Within LDA, Ba₂ZnO₂Cl₂ in C2/m (remark: doubtful) is found to have a hole effective mass mh* harmonically averaged over directions of 2.096 m_0.
Within MS1, Rb₂CuAuC₄ in Pmmm is found to have a hole effective mass mh* harmonically averaged over directions of 1.128 m_0 and a RbCuC₂–RbAuC₂ mixing energy (P42/mmc endmembers as reference) of 0.174 meV per atom.